{"formula": "reaction Ru(dmpd)2* → Ru(dmpd)* + dmpd* on Ru(0001) precovered with 0.6 dmpd per nm²", "case": "1.59 nm² cell, dmpd: 2,4-dimethylpentadienyl", "xc": "harmonic transition-state theory on rev-vdW-DF2", "remark": "this method missed its lab check on clean surfaces' barriers; the path may rise further; only an estimate, as no saddle converged; may be too fast, as any rise to the separated fragments isn't counted", "200 °C forward rate constant, log10(k/s⁻¹)": 1.7, "300 °C forward rate constant, log10(k/s⁻¹)": 3.8, "400 °C forward rate constant, log10(k/s⁻¹)": 5.2}
{"formula": "reaction Ir(acac)(CO)* → Ir(acac)* + CO* on Ir(100)", "case": "acac: acetylacetonate", "xc": "harmonic transition-state theory on RPBE//rev-vdW-DF2", "200 °C forward rate constant, log10(k/s⁻¹)": 8.9, "300 °C forward rate constant, log10(k/s⁻¹)": 9.6, "400 °C forward rate constant, log10(k/s⁻¹)": 10.1, "log10(k_rev/s⁻¹) at 300 °C, per site at unit coverages": 8.0}
{"formula": "the reaction Rh(EtCp)(cod)* → Rh(cyclo[CH2CH2CHCHCH2CHCHCH])(EtCp)* + H* on Rh(211) precovered with 1.1 (EtCp) per nm²", "case": "1.78 nm² cell, cod: 1,5-cyclooctadiene", "xc": "harmonic transition-state theory on RPBE//rev-vdW-DF2", "remark": "an adsorbate's ring lies on the surface, and has nearly left its metal; may be too fast, as any rise to the separated fragments isn't counted; the reactant is unbound in this method, so this means little", "200 °C forward rate constant, log10(k/s⁻¹)": -4.4, "300 °C forward rate constant, log10(k/s⁻¹)": -1.5, "400 °C forward rate constant, log10(k/s⁻¹)": 0.6}
{"formula": "Ni(CO)₄* → Ni(CO)₃* + CO* on Al-terminated NiAl(100)", "xc": "harmonic transition-state theory on RPBE//rev-vdW-DF2", "remark": "it probably has a faster way to split; no saddle, as the path falls straight to the products", "200 °C forward rate constant, log10(k/s⁻¹)": 13.0, "300 °C forward rate constant, log10(k/s⁻¹)": 13.1, "400 °C forward rate constant, log10(k/s⁻¹)": 13.1, "log10(k_rev/s⁻¹) at 300 °C, per site at unit coverages": 3.0, "log10 of the reactive sticking coefficient at 300 °C": -0.8}
{"formula": "surface reaction MoO₂I₂(ads) + BH₂(ads) → MoO₂I(ads) + BH₂I(ads) on Mo(111)", "xc": "harmonic transition-state theory on optB88-vdW//rev-vdW-DF2", "remark": "the same calculation in rev-vdW-DF2 missed its lab check on barriers; a bond is so stretched that an adsorbate may be little more than its pieces; the path's real top is probably higher; only an estimate, as no saddle converged", "lg(kf/s⁻¹) at 200 °C, site-normalised, unit coverages": -22.9, "lg(kf/s⁻¹) at 300 °C, site-normalised, unit coverages": -16.3, "lg(kf/s⁻¹) at 400 °C, site-normalised, unit coverages": -11.6}